Crystal	Symmetry	Case	Method	Remark	Result
EuGe2-type barium silicide	-	r²SCAN geometry	r2SCAN + SOC	-	ballistic-limit conductance per cross-sectional area, current crossing the (0001) plane 0.244 ×10¹⁵ S/m²; ballistic-limit conductance per cross-sectional area, current crossing the (10-10) plane 0.281 ×10¹⁵ S/m²; ballistic-limit conductance per cross-sectional area, current crossing the (11-20) plane 0.282 ×10¹⁵ S/m²; ballistic-limit conductance per cross-sectional area, current crossing the (10-11) plane 0.265 ×10¹⁵ S/m²
gaseous BMe(PH3)	-	name: methyl(phosphine)boron	binary-encounter-Bethe (BEB) theory on Hartree-Fock orbitals with an ωB97M-V threshold	not checked against measurements; a ground state's spin is unsure	electron-impact ionization rate constant (Maxwellian EEDF, T_e = 2 eV) 1.1e-15 m³/s; electron-impact ionization rate constant (Maxwellian EEDF, T_e = 3 eV) 5.2e-15 m³/s; electron-impact ionization rate constant (Maxwellian EEDF, T_e = 5 eV) 2.2e-14 m³/s; electron-impact ionization rate constant (Maxwellian EEDF, T_e = 10 eV) 8.8e-14 m³/s
4H-carborundum	-	Ta in an interstitial position, total magnetization (μB): 0 for q = +1, 1 for q = 0	DD-r2SCAN	a lower electronic state was found; other motions may carry the capture; such barriers missed their lab check, and real ones can be far lower	Marcus activation energy for electron capture by the defect in charge state +1 0.10 eV
isolated neutral Ge–Rh diatomic system	-	lowest-energy state found, with respect to the isolated atoms	scalar-relativistic PBE0	not checked against measurements	interaction potential at an internuclear distance of 1.3 Å 35.35 eV; interaction potential at an internuclear distance of 1.4 Å 20.23 eV; interaction potential at an internuclear distance of 1.5 Å 10.73 eV; interaction potential at an internuclear distance of 1.6 Å 4.781 eV; interaction potential at an internuclear distance of 1.8 Å -1.096 eV; interaction potential at an internuclear distance of 2 Å -2.941 eV
amorphous In-Ga-Zn oxide (In:Ga:Zn = 3:1:1)	-	O atom (bonded to 2 In and 1 Ga; to 3 In and 1 Ga without the defect; 2.89 Å from the defect) at an O vacancy holding one H (charge -1; as H on metal; the missing O was bonded to 2 In and 1 Ga; nearest metals Ga at 1.9 Å, In at 2.2 Å, In at 2.5 Å, In at 3.5 Å and In at 3.7 Å)	r2SCAN	such values missed their lab check; a learned potential made the glass; it may ionize in a larger cell; metals trap two of the electrons, and in HSE06 such forms are almost never as stable as charge +1	nuclear quadrupole coupling constant C_Q of ¹⁷O 4.28 MHz; electric-field-gradient (EFG) asymmetry η 0.54
H-decorated O vacancy near the interface of amorphous Al2O3 on amorphous In3GaZn2O8	-	a-In3GaZn2O8 side of interface 1, d = 2.6 Å	r2SCAN	one site in one model; the defect moves or rebonds away from this site; a lower structure may be missing; the passivant doesn't stay bonded at the defect; includes a wider rearrangement of the stack; its depth differs with its charge; not checked against measurements	E_B, positive when bound, relative to interstitial H 5.3 Å deep in amorphous In3GaZn2O8, E_F = E_VBM of amorphous In3GaZn2O8 -0.12 eV; H binding energy relative to interstitial H 5.3 Å into a-In3GaZn2O8, positive if bound, E_F at midgap of a-In3GaZn2O8 -0.12 eV; H binding energy relative to interstitial H 5.3 Å into a-In3GaZn2O8, positive if bound, E_F at the CBM of a-In3GaZn2O8 -0.12 eV
Pb substituting for Cu at the Σ5 (310)[001] symmetric tilt grain boundary in fcc Cu	-	one Pb atom per 0.20 nm² of boundary, pulled along its normal at 0 K with the lateral lattice held, 40-site bicrystal 3.6 Å across at its narrowest with boundaries 12 Å apart	RPBE	not checked against measurements; usually a few % past an instability	ideal tensile strength (maximum normal stress) 9.0 GPa
clean W(110) surface	-	C atom (in CH3; bonded to 3 H, and to 3 W of the surface) of reacted AlMe2(OiPr) (split into C4H10AlO (on W) and CH3 (on W)), θ = 0.88 nm⁻²	PBEsol ΔSCF on r2SCAN+rVV10 geometries	its lab check passed, but had no case like this; other products may be lower	C 1s XPS peak position on a Fermi-referenced binding-energy scale calibrated with one measured line 284.51 eV
gaseous CoF(CO)3⁻	-	doublet, anion of: tricarbonylfluorocobalt	ωB97X-D3(BJ)	-	lowest CO ligand spin population (Hirshfeld) -0.08; highest Hirshfeld spin population among the CO ligands -0.03
bare W(110) versus amorphous Si3N4 with 4.3 NH2 and 4.3 NH per nm²	-	initial uptake of MoCl5 after the inhibitor acetic acid (100 Pa; a full layer wherever it stays), precursor at 10 Pa	transition-state theory on optB88-vdW//r2SCAN+rVV10 (no better than guessing on published processes)	r2SCAN+rVV10 missed its lab check on sticking probabilities; first steps on ideal surfaces, not a film's selectivity; one patch of a glass that a learned potential made; the limits are for a further step that takes 1 s or no time; the slab has a lower form; this approach missed its lab check on selectivity; uptake on Si3N4 is rough; uptake on W(110) may be too low	lower limit of log_10[R_uptake(W(110))/R_uptake(Si3N4)] at 250 °C -16.4; log10(uptake rate on W(110) / uptake rate on Si3N4) at 250 °C, upper limit 2.6
ordered InAs0.25P0.75	P-43m	substitutional Ge on the P site, alloy with ordered site occupancies, growth conditions best suited to forming the defect, μ_Ge − μ_Ge(elemental) = 0 eV, μ_P − μ_P(elemental) = -0.7 eV	r2SCAN+rVV10 with HSE06 band edges	not converged with the cell's size; not checked against measurements	defect formation energy at the valence band maximum (q = 0) 1.13 eV
gas-phase ion-pair formation e⁻ + 1-C6H12 → CH3CH2CH2CHCHCH2⁺ + H⁻ + e⁻	-	parent molecule: 1-hexene	ωB97M-V//ωB97X-D3(BJ)	not checked against measurements	reaction threshold energy from thermochemistry at 0 K 9.99 eV
two-layer heterojunction with MoS2 above and polar α-In2Se3 below	-	√7×√7 on 2×2 cells, rotated by 19°, the polar layer strained to fit, the polar layer's dipole towards MoS2, which lies on its fourfold side	r2SCAN+rVV10	not checked against measurements	E_b 13.99 meV/Å²; van der Waals gap (distance between facing atomic planes) 3.380 Å; electric potential of the vacuum above relative to the vacuum below 1.231 V; interlayer electron transfer (polar layer → MoS2) 0.96 ×10¹² cm⁻²
symmetric cleavage of the isolated [ZnBr2]2 dimer into two neutral ZnBr2 units	-	-	PBE0-D3(BJ)//ωB97X-D3(BJ)	not checked against measurements	0 K bond dissociation energy 0.92 eV
gaseous Sn(allyl)Cl3	-	name: (allyl)trichlorotin	ωB97X-D3(BJ)	-	shortest center-to-ligand Sn-C distance 2.122 Å; longest center-to-ligand Sn–C distance 3.812 Å; Sn–Cl distance (center to ligand) 2.299 Å; Cl–Sn–Cl valence angle 107 °; smallest Cl-Sn-allyl angle 95 degrees; largest Cl-Sn-allyl angle 138 degrees
COS on the bare iridium (111) surface	-	molecular adsorbate, areal density 0.98 nm⁻²	r2SCAN+rVV10	at best metastable, as a reacted form is lower in r2SCAN+rVV10	deformation energy of the substrate 0.38 eV; molecular deformation energy on adsorption 1.13 eV; interaction energy between the distorted adsorbate and distorted surface -2.31 eV; nonlocal correlation contribution to the adsorption energy (dispersion) -0.36 eV; adsorption ΔZPE 0.01 eV; maximum harmonic frequency of the adsorbate 1611 1/cm
SiO2/Si0.75Ge0.25(001) interface with the Si0.75Ge0.25 strained to Si	-	Si dangling bond (backed by two Si and one Ge, a centre of the Pb family) near the interface, 0.9 Å into the Si0.75Ge0.25 from interface 1, total charge 0, reaction: Si-H + H′2 → Si-H′ + HH′	r2SCAN+rVV10	one path at one site in one model; the same calculation in HSE06 missed its lab check	E(initial) w.r.t. isolated passivated site (q = 0) + gas-phase H2 -0.02 eV; saddle-point energy measured from the neutral passivated site and a gas-phase H2 molecule at infinite separation 2.47 eV; energy of the final state with respect to the neutral passivated site alone and a free H2 molecule 0.07 eV
interstitial H in a stack of monoclinic HfO2(010) between Mo(110) electrodes with 5.6 more O per nm²	-	at a distance of 4.1 Å from the surface atomic plane of the electrode at interface 1, within monoclinic HfO2, areal concentration 9.4×10¹³ cm⁻²	LAK	one site in one model; the defect moves or rebonds away from this site; only its sign was checked against measurements	Δφ_bn (positive if EWF rises) -0.03 eV
4-formula-unit SrTiO3 perovskite supercell with 1 Y substituted for Ti and 1 F for O	-	most stable configuration found, fully relaxed, P1 symmetry, pseudocubic a ≤ b ≤ c	PBEsol on r2SCAN+rVV10 geometries	not checked against measurements	mean Born dynamical charge of fluorine in the a direction -1.17 e; avg. F Born effective charge (BEC, bb component) -2.21 e; average Born effective charge of F along the c axis -1.40 e
gaseous SnMe3(NHtBu)	-	name: (tert-butylamido)trimethyltin	ωB97M-V//ωB97X-D3(BJ)	-	N 2p weight in the hole orbital created by vertical ionization 75 %; C 2p weight in the hole orbital created by vertical ionization 16 %; RMS radius of the orbital vacated by vertical ionization 1.7 Å
polar o-phase (Pca21) HfO2 (101) film with 8 layers of metal ions and vacuum on both sides	-	polarization along c, 2 F⁻ adsorbed on the positive surface and 2 O replaced by F on the negative surface per 36 Å² cell	r2SCAN+rVV10	not checked against measurements	E(parent bulk) − E(monoclinic P21/c bulk) 44.8 meV per cation
2H-WSe2 (space group P63/mmc) with Ta replacing 4.17% of the W atoms (6.7×10²⁰ cm⁻³)	-	ordered uncharged dopants in a bulk layered crystal, r2SCAN+rVV10-optimized lattice of the undoped material, spin-orbit effects ignored	HSE06 on r2SCAN+rVV10 geometries	this method missed its lab check	theoretical ΔE_g (undoped host, same hole density, jellium background) -0.030 eV
substitutional Sn on an Ga site near the amorphous HfO2/amorphous InGaZnO4 interface	-	4-coordinated site (all O) in amorphous InGaZnO4, 3.3 Å away from interface 1	HISS	one site in one model; shallow levels aren't counted; includes a wider rearrangement of the stack	q for E_VBM ≤ E_F ≤ E_CBM in a-InGaZnO4 1 e
InGaZnO4 in the amorphous state	-	Ga atom (neighbours O at 1.88, 1.89, 2.08 and 2.22 Å; H at 1.54 Å; nearest metal Zn at 2.90 Å; 1.54 Å from the defect) at interstitial H (charge -1; as H on metal; nearest metals Ga at 1.5 Å, Zn at 2.3 Å, Ga at 2.5 Å, Ga at 2.9 Å and Zn at 3.0 Å)	LAK ΔSCF on r2SCAN geometries	not checked against measurements; a learned potential made the glass; the structure isn't a minimum in HSE06; usually not the lowest form at this charge; without the cell's charged background, about 0.2 eV higher per unit of positive charge	ΔBE(Ga 2p) relative to the Ga mean in the defect-free film -0.20 eV